CaZn₃O₄ (#215)
functional: PBE+D3(BJ)
average volume per atom: 13.2 Å3/atom

Pb₂ZnTe₃ (#164)
functional: DFT (LDA)
average volume per atom: 28.4 Å3/atom